Relaxed structures from a DFT study of COOH adsorbed on Ru(0001) precovered with 3.1 Me-amd per nm²

They can include metastable forms and reference structures, such as a clean host or a free molecule. Learned potentials proposed many of the starting structures, and made any amorphous part.

A slab (C21H46N10O2Ru100), relaxed in rev-vdW-DF2 with the first 50 atoms held:
179
Lattice="13.5531 0 0 -6.7765 11.7373 0 0 0 25" pbc="T T F"
Ru 0 1.565 6
Ru 2.711 1.565 6
Ru 5.421 1.565 6
Ru 8.132 1.565 6
Ru 10.842 1.565 6
Ru -1.355 3.912 6
Ru 1.355 3.912 6
Ru 4.066 3.912 6
Ru 6.777 3.912 6
Ru 9.487 3.912 6
Ru -2.711 6.26 6
Ru 0 6.26 6
Ru 2.711 6.26 6
Ru 5.421 6.26 6
Ru 8.132 6.26 6
Ru -4.066 8.607 6
Ru -1.355 8.607 6
Ru 1.355 8.607 6
Ru 4.066 8.607 6
Ru 6.776 8.607 6
Ru -5.421 10.955 6
Ru -2.711 10.955 6
Ru 0 10.955 6
Ru 2.711 10.955 6
Ru 5.421 10.955 6
Ru 1.355 0.782 8.138
Ru 4.066 0.782 8.138
Ru 6.777 0.782 8.138
Ru 9.487 0.782 8.138
Ru 12.198 0.782 8.138
Ru 0 3.13 8.138
Ru 2.711 3.13 8.138
Ru 5.421 3.13 8.138
Ru 8.132 3.13 8.138
Ru 10.843 3.13 8.138
Ru -1.355 5.477 8.138
Ru 1.355 5.477 8.138
Ru 4.066 5.477 8.138
Ru 6.777 5.477 8.138
Ru 9.487 5.477 8.138
Ru -2.711 7.825 8.138
Ru 0 7.825 8.138
Ru 2.711 7.825 8.138
Ru 5.421 7.825 8.138
Ru 8.132 7.825 8.138
Ru -4.066 10.172 8.138
Ru -1.355 10.172 8.138
Ru 1.355 10.172 8.138
Ru 4.066 10.172 8.138
Ru 6.777 10.172 8.138
Ru -2.716 6.242 10.248
Ru -1.359 8.611 10.25
Ru 0.009 1.579 10.29
Ru 2.714 1.566 10.286
Ru 5.42 1.56 10.271
Ru 8.128 1.562 10.272
Ru 10.844 1.562 10.262
Ru -1.353 3.908 10.278
Ru 1.359 3.894 10.273
Ru 4.065 3.917 10.275
Ru 6.774 3.91 10.268
Ru 9.482 3.909 10.264
Ru -0.01 6.265 10.261
Ru 2.724 6.264 10.264
Ru 5.428 6.273 10.275
Ru 8.128 6.268 10.267
Ru -4.079 8.607 10.274
Ru 1.362 8.613 10.274
Ru 4.068 8.608 10.28
Ru 6.772 8.606 10.291
Ru -5.418 10.965 10.297
Ru -2.719 10.957 10.289
Ru 0.004 10.96 10.299
Ru 2.707 10.951 10.271
Ru 5.424 10.954 10.272
Ru 4.083 0.779 12.32
Ru 9.499 0.804 12.296
Ru 12.193 0.789 12.297
Ru 5.448 3.15 12.308
Ru 8.107 3.154 12.307
Ru 1.402 5.508 12.29
Ru 4.08 5.477 12.312
Ru 6.772 5.45 12.313
Ru 9.471 5.463 12.307
Ru -2.662 7.803 12.336
Ru 0.017 7.784 12.297
Ru 2.694 7.797 12.315
Ru -1.371 10.147 12.342
Ru 6.767 10.208 12.311
Ru 1.357 0.831 12.414
Ru 6.791 0.775 12.416
Ru 2.742 3.124 12.399
Ru 10.812 3.126 12.396
Ru -0.062 3.165 12.374
Ru -1.329 5.433 12.364
Ru 5.392 7.849 12.429
Ru 8.156 7.811 12.404
Ru -4.093 10.156 12.402
Ru 1.348 10.168 12.386
Ru 4.075 10.193 12.377
C -1.885 8.211 14.147
N -0.676 4.405 14.245
H 1.318 5.166 14.331
O -1.4 9.354 14.395
H 9.818 0.186 14.534
N 6.891 0.526 14.503
N 1.203 1.244 14.486
N 2.812 2.911 14.488
N 10.848 3.305 14.486
N 8.457 7.811 14.471
N 5.103 8.063 14.519
N -4.217 9.967 14.509
N 1.164 10.188 14.46
N 4.246 10.222 14.452
H 6.429 11.591 14.547
H 4.504 4.12 14.628
H 9.363 5.913 14.565
H 2.257 8.4 14.607
H 3.58 0.053 14.654
H 9.019 2.316 14.672
H 6.341 2.527 14.725
H 5.48 6.029 14.762
H 7.629 5.902 14.878
H -2.265 6.536 14.872
C -1.7 3.946 15.046
C 0.415 5.06 14.977
C 8.537 6.494 15.066
C 4.767 9.203 15.14
C 0.521 11.15 15.128
C 0.204 0.508 15.242
C 1.96 2.122 15.152
O -1.932 7.383 15.246
C -4.635 8.871 15.151
C 1.535 8.99 15.2
C 3.748 11.377 15.183
C 6.339 1.601 15.321
C 9.713 2.888 15.306
C 3.672 3.788 15.27
H 0.139 6.066 15.33
C -3.539 10.979 15.317
C 5.303 6.911 15.391
H 0.658 8.346 15.395
H 11.316 0.35 15.463
H 5.291 1.4 15.615
H 3.14 4.7 15.606
H -0.522 1.191 15.721
H 9.157 3.755 15.706
H 0.76 4.454 15.828
H -2.651 10.556 15.81
H 4.408 6.715 16.012
H -6.142 11.593 16.025
H 10.018 2.242 16.149
H 8.763 6.489 16.145
H 6.169 7.025 16.066
H 3.195 11.094 16.094
H -4.19 11.421 16.086
H 6.934 1.79 16.233
H 4.106 3.293 16.156
H 2.015 9.222 16.168
C -1.657 4.211 16.533
C 4.972 9.325 16.635
C 0.233 10.96 16.603
C 1.903 2.211 16.665
H -1.345 5.243 16.745
C -4.567 8.838 16.664
H -0.052 9.919 16.796
H 5.898 8.82 16.939
H 5.042 10.372 16.946
H -0.591 11.598 16.938
H 1.974 3.249 17.014
H -0.93 3.546 17.03
H 10.92 4.046 17.001
H -3.544 8.606 17.006
H 2.754 1.668 17.113
H 0.986 1.775 17.073
H 8.303 8.094 17.085
H -4.842 9.815 17.082
H 4.147 8.858 17.2
H 1.114 11.193 17.227

A slab (C21H46N10O2Ru100), relaxed in rev-vdW-DF2 with the first 50 atoms held:
179
Lattice="13.5531 0 0 -6.7765 11.7373 0 0 0 25" pbc="T T F"
Ru 0 1.565 6
Ru 2.711 1.565 6
Ru 5.421 1.565 6
Ru 8.132 1.565 6
Ru 10.842 1.565 6
Ru -1.355 3.912 6
Ru 1.355 3.912 6
Ru 4.066 3.912 6
Ru 6.777 3.912 6
Ru 9.487 3.912 6
Ru -2.711 6.26 6
Ru 0 6.26 6
Ru 2.711 6.26 6
Ru 5.421 6.26 6
Ru 8.132 6.26 6
Ru -4.066 8.607 6
Ru -1.355 8.607 6
Ru 1.355 8.607 6
Ru 4.066 8.607 6
Ru 6.776 8.607 6
Ru -5.421 10.955 6
Ru -2.711 10.955 6
Ru 0 10.955 6
Ru 2.711 10.955 6
Ru 5.421 10.955 6
Ru 1.355 0.782 8.138
Ru 4.066 0.782 8.138
Ru 6.777 0.782 8.138
Ru 9.487 0.782 8.138
Ru 12.198 0.782 8.138
Ru 0 3.13 8.138
Ru 2.711 3.13 8.138
Ru 5.421 3.13 8.138
Ru 8.132 3.13 8.138
Ru 10.843 3.13 8.138
Ru -1.355 5.477 8.138
Ru 1.355 5.477 8.138
Ru 4.066 5.477 8.138
Ru 6.777 5.477 8.138
Ru 9.487 5.477 8.138
Ru -2.711 7.825 8.138
Ru 0 7.825 8.138
Ru 2.711 7.825 8.138
Ru 5.421 7.825 8.138
Ru 8.132 7.825 8.138
Ru -4.066 10.172 8.138
Ru -1.355 10.172 8.138
Ru 1.355 10.172 8.138
Ru 4.066 10.172 8.138
Ru 6.777 10.172 8.138
Ru 2.701 1.542 10.26
Ru -0.003 1.569 10.279
Ru 5.409 1.573 10.26
Ru 8.149 1.568 10.266
Ru 10.857 1.569 10.294
Ru -1.363 3.908 10.287
Ru 1.348 3.908 10.256
Ru 4.065 3.914 10.259
Ru 6.779 3.919 10.276
Ru 9.49 3.913 10.273
Ru -2.707 6.264 10.263
Ru -0.005 6.265 10.277
Ru 2.706 6.266 10.274
Ru 5.418 6.263 10.307
Ru 8.123 6.261 10.271
Ru -4.066 8.606 10.261
Ru -1.349 8.62 10.29
Ru 1.355 8.612 10.285
Ru 4.072 8.607 10.271
Ru 6.772 8.604 10.276
Ru 0.007 10.935 10.272
Ru -5.427 10.953 10.263
Ru -2.707 10.951 10.276
Ru 2.706 10.959 10.278
Ru 5.415 10.96 10.273
Ru 1.371 0.773 12.314
Ru 6.829 0.813 12.286
Ru 9.497 0.766 12.316
Ru 5.434 3.091 12.301
Ru 8.115 3.119 12.309
Ru -1.356 5.506 12.304
Ru 1.342 5.493 12.303
Ru -2.711 7.836 12.296
Ru 2.716 7.813 12.308
Ru 8.133 7.852 12.297
Ru 4.079 10.182 12.301
Ru 6.767 10.156 12.299
Ru 4.095 0.743 12.37
Ru 12.252 0.786 12.414
Ru 0.011 3.132 12.393
Ru 2.74 3.124 12.363
Ru 10.781 3.167 12.413
Ru 4.021 5.461 12.355
Ru 6.766 5.47 12.387
Ru 9.499 5.5 12.362
Ru 0 7.83 12.421
Ru 5.425 7.803 12.432
Ru 1.368 10.145 12.414
Ru -4.081 10.162 12.412
Ru -1.4 10.219 12.366
C 3.352 3.634 14.207
N -1.939 11.444 14.223
H 6.807 0.571 14.291
N 9.704 5.55 14.428
N 12.82 0.826 14.472
N 0.035 3.018 14.468
N 10.31 3.328 14.484
O 3.751 4.798 14.495
N 6.566 5.469 14.46
N 5.339 7.444 14.507
N -0.045 8.05 14.514
N 1.384 9.876 14.504
N -3.934 10.3 14.508
H 10.229 1.268 14.625
H 7.594 3.64 14.571
H 0.715 4.999 14.572
H 3.937 8.975 14.584
H 5.561 10.541 14.601
H 3.01 11.137 14.617
H -1.328 6.407 14.672
H 8.375 7.121 14.706
H 3.028 1.915 14.834
H -3.471 7.593 14.812
H 7.777 9.348 14.784
C 5.914 0.396 14.941
C -2.922 10.943 15.047
C -0.275 1.907 15.13
C 10.095 4.489 15.123
C 5.886 6.4 15.139
C 9.364 6.794 15.077
C 6.94 4.27 15.198
C 0.64 8.987 15.17
H 5.595 1.377 15.329
C 10.156 2.132 15.296
O 3.326 2.751 15.267
C 0.444 4.173 15.254
C -0.869 7.168 15.324
C 4.4 8.257 15.273
C 2.239 10.745 15.293
C 5.657 11.408 15.272
C -4.987 9.813 15.392
H 6.045 3.671 15.455
H 3.586 7.642 15.701
H 1.698 11.613 15.715
H 9.167 2.105 15.795
H -1.69 7.716 15.823
H -0.46 11.518 15.762
H 4.684 11.561 15.771
H 1.317 3.971 15.894
H -0.388 4.534 15.883
H -5.433 10.642 15.959
H 10.931 2.009 16.071
H 7.483 4.489 16.132
H -0.282 6.649 16.101
H 4.884 8.832 16.085
H -4.614 9.068 16.116
H 2.746 10.219 16.119
H 6.384 11.146 16.051
H 9.296 6.723 16.177
C -2.818 11.176 16.536
C -0.059 1.88 16.631
C 10.291 4.567 16.624
C 5.721 6.231 16.633
C 0.59 9.024 16.686
H 4.142 0.502 16.752
H 5.067 5.369 16.84
H 1.021 1.806 16.855
H -2.819 5.529 16.912
H 10.961 3.773 16.971
H -1.973 10.612 16.964
H -0.572 1.053 17.127
H -0.407 2.814 17.093
H 6.693 6.035 17.111
H 5.288 7.112 17.112
H 1.294 8.29 17.118
H -0.408 8.765 17.058
H 0.852 10.009 17.085
H -3.723 10.871 17.067
H 9.342 4.457 17.178

A slab (C21H46N10O2Ru100), relaxed in rev-vdW-DF2 with the first 50 atoms held:
179
Lattice="13.5531 0 0 -6.7765 11.7373 0 0 0 25" pbc="T T F"
Ru 0 1.565 6
Ru 2.711 1.565 6
Ru 5.421 1.565 6
Ru 8.132 1.565 6
Ru 10.842 1.565 6
Ru -1.355 3.912 6
Ru 1.355 3.912 6
Ru 4.066 3.912 6
Ru 6.777 3.912 6
Ru 9.487 3.912 6
Ru -2.711 6.26 6
Ru 0 6.26 6
Ru 2.711 6.26 6
Ru 5.421 6.26 6
Ru 8.132 6.26 6
Ru -4.066 8.607 6
Ru -1.355 8.607 6
Ru 1.355 8.607 6
Ru 4.066 8.607 6
Ru 6.776 8.607 6
Ru -5.421 10.955 6
Ru -2.711 10.955 6
Ru 0 10.955 6
Ru 2.711 10.955 6
Ru 5.421 10.955 6
Ru 1.355 0.782 8.138
Ru 4.066 0.782 8.138
Ru 6.777 0.782 8.138
Ru 9.487 0.782 8.138
Ru 12.198 0.782 8.138
Ru 0 3.13 8.138
Ru 2.711 3.13 8.138
Ru 5.421 3.13 8.138
Ru 8.132 3.13 8.138
Ru 10.843 3.13 8.138
Ru -1.355 5.477 8.138
Ru 1.355 5.477 8.138
Ru 4.066 5.477 8.138
Ru 6.777 5.477 8.138
Ru 9.487 5.477 8.138
Ru -2.711 7.825 8.138
Ru 0 7.825 8.138
Ru 2.711 7.825 8.138
Ru 5.421 7.825 8.138
Ru 8.132 7.825 8.138
Ru -4.066 10.172 8.138
Ru -1.355 10.172 8.138
Ru 1.355 10.172 8.138
Ru 4.066 10.172 8.138
Ru 6.777 10.172 8.138
Ru -2.723 6.241 10.235
Ru -0.011 1.579 10.261
Ru 2.723 1.571 10.268
Ru 5.422 1.558 10.271
Ru 8.128 1.56 10.275
Ru 10.837 1.564 10.27
Ru -1.348 3.907 10.263
Ru 1.357 3.916 10.294
Ru 4.061 3.903 10.278
Ru 6.77 3.913 10.266
Ru 9.477 3.917 10.267
Ru 0.005 6.266 10.271
Ru 2.695 6.261 10.273
Ru 5.435 6.267 10.259
Ru 8.137 6.268 10.27
Ru -4.075 8.601 10.275
Ru -1.361 8.611 10.266
Ru 1.366 8.608 10.295
Ru 4.064 8.609 10.272
Ru 6.779 8.604 10.283
Ru -5.423 10.94 10.274
Ru -2.712 10.95 10.283
Ru 0.003 10.961 10.304
Ru 2.705 10.958 10.277
Ru 5.417 10.961 10.28
Ru 1.375 0.762 12.28
Ru 4.076 0.787 12.312
Ru 9.49 0.813 12.313
Ru 5.446 3.143 12.311
Ru 8.118 3.159 12.306
Ru 4.111 5.447 12.282
Ru -1.375 5.487 12.295
Ru 6.785 5.451 12.314
Ru 9.482 5.486 12.312
Ru 0.011 7.796 12.3
Ru 6.754 10.193 12.308
Ru 6.812 0.801 12.426
Ru 12.232 0.823 12.357
Ru -0.023 3.079 12.35
Ru 2.733 3.146 12.408
Ru 10.815 3.16 12.386
Ru 1.319 5.45 12.407
Ru -2.665 7.804 12.374
Ru 2.77 7.821 12.37
Ru 5.387 7.818 12.36
Ru 8.123 7.828 12.418
Ru -4.114 10.167 12.391
Ru -1.379 10.158 12.356
Ru 1.334 10.18 12.408
Ru 4.058 10.192 12.373
H 1.348 1.15 14.245
N -0.647 1.918 14.228
N 4.223 7.757 14.238
C -2.133 8.368 14.221
H 3.836 5.672 14.338
O -1.54 9.464 14.439
N 7.125 0.691 14.504
N 10.959 3.136 14.485
N 2.755 3.437 14.499
N 1.088 5.036 14.456
H -0.98 5.395 14.513
N 8.145 8.026 14.51
N -4.352 10.103 14.488
N 4.139 10.062 14.451
N 1.096 10.225 14.497
H 3.673 0.033 14.619
H 4.361 2.12 14.619
H 1.66 8.215 14.647
H 10.41 0.33 14.721
H 6.987 2.776 14.679
H 9.274 4.342 14.713
H 7.415 6.07 14.655
C 0.453 1.244 14.911
C 11.964 2.498 15.046
C 4.135 6.512 15.001
H -2.856 6.843 15.009
C 4.323 8.889 15.014
C 1.925 4.258 15.148
C -0.066 5.608 15.121
H -0.002 6.699 15.208
C -4.94 9.101 15.156
C 0.633 11.288 15.152
H 0.191 0.227 15.257
C 7.004 1.888 15.332
C 3.801 2.797 15.281
C 10.043 3.871 15.344
C 7.717 6.895 15.322
C 1.245 9.008 15.285
C -3.682 11.119 15.294
C 4.041 11.229 15.311
O -2.399 7.643 15.355
H 5.083 6.213 15.476
H 4.524 3.532 15.682
H 0.273 8.666 15.675
H 5.027 11.531 15.701
H 0.857 1.834 15.75
H 3.336 6.572 15.762
H 2.393 0.019 15.86
H 6.078 1.901 15.931
H 10.569 4.662 15.915
H 7.857 1.988 16.027
H 8.531 6.519 15.973
H 6.857 7.132 15.97
H -2.965 10.674 16.004
H 3.405 2.2 16.125
H 9.53 3.219 16.072
H -0.261 5.179 16.118
H 1.917 9.151 16.149
H 3.372 11.048 16.17
C 4.645 8.806 16.487
C 12.046 2.409 16.552
C 0.391 11.181 16.644
C 1.992 4.345 16.661
C -5.013 9.178 16.665
H 5.057 7.834 16.771
H 5.377 9.583 16.753
H -0.217 10.288 16.846
H -0.797 1.654 16.9
H 6.632 0.31 17.042
H 11.059 2.159 16.968
H -1.217 3.378 16.992
H 3.039 4.378 16.992
H 1.498 5.247 17.039
H -5.222 10.204 16.997
H 7.768 8.523 17.078
H -4.045 8.879 17.102
H 3.752 8.979 17.11
H 1.534 3.469 17.152
H 1.331 11.073 17.212
